Crystal  Space group  Case  Functional  Remark  Result
HgGaBr4  No. 2  (001) in-plane biaxial strain of +3%  HSE06+D3  -  cell parameter a 7.062 Å; lattice constant b 7.229 Å; c-axis lattice parameter 9.831 Å; calculated density 4.619 g/cc; mean nearest-neighbour distance 2.384 Å; shortest center-to-vertex distance in the Br coordination polyhedron 2.309 Å
Pd2ZrPb3  No. 42  -  PET-OMAD-S (machine-learned potential)  -  Voigt–Reuss–Hill shear modulus 15.37 GPa; Young's modulus (Voigt–Reuss–Hill average) 43.63 GPa; Voigt-Reuss-Hill Poisson ratio ν_VRH 0.419; speed of sound (longitudinal, polycrystalline) 3.054 km s⁻¹; transverse sound velocity vt of the polycrystalline aggregate 1.140 km s⁻¹; elastic Debye temperature θD 138.2 K
Cs2Rb2Hg2PAs  No. 6  -  r²SCAN  -  mean distance d_avg of the 2 nearest atoms from the Hg site 2.594 Å
Mg3InTe4  No. 65  -  PET-OMat-S (machine-learned potential)  without LO-TO splitting  maximum zone-center phonon frequency (no LO-TO splitting) 240 1/cm
YPtSiGe  No. 38  -  MACE-MPA-0 (machine-learned potential)  -  E − E(C2/m ordering) 24.66 meV/atom
HfNi6Ge6  No. 191  -  GGA-PBEsol  -  density of states within about 0.4 eV of the Fermi energy 0.581 states/eV per atom; Voigt–Reuss–Hill shear modulus 71.92 GPa; Young's modulus (Voigt–Reuss–Hill average) 189.3 GPa; single-crystal elastic constant C11 247.2 GPa; single-crystal elastic constant C12 123.2 GPa; single-crystal elastic constant C13 110.6 GPa
CsRb2TcO4  No. 82  -  r2SCAN-L  -  average electron effective mass 1.71 m₀
CrTa4NbSi6  No. 10  -  r²SCAN  -  mean atomic volume 16.7 Å³/atom